Simulation summary

Within GGA-PBEsol, Hf-substituted anatase TiO2 (3 Hf on Ti sites per 8 formula units) (one quasirandom arrangement, sp. gr. P2, ideal anatase axes labeled so that a ≤ b, monodomain at T = 0 K, cell parameters fixed at zero-stress values) (remark: the same calculation in r2SCAN+rVV10 missed its lab check; a very soft mode makes the permittivity uncertain along one axis; the cell is polar, so this may be a frozen ferroelectric's response) is found to have a lowest principal static permittivity of 22.7, a middle principal static permittivity of 106 and a highest principal static permittivity of 252.
Within harmonic transition-state theory on rev-vdW-DF2, the reaction Ta((CH3)3CNH)(NH2)* → Ta((CH3)3CNH2)(NH)* on N-terminated ε-TaN(10-11) (remark: this method missed its lab check on barriers) is found to have a log10 of the forward rate constant in s⁻¹ (200 °C) of -2.9, a log10 of the forward rate constant in s⁻¹ (300 °C) of 0.1, a log10 of the forward rate constant in s⁻¹ (400 °C) of 2.1 and a log10 of the backward rate constant in s⁻¹ (300 °C) of 2.9.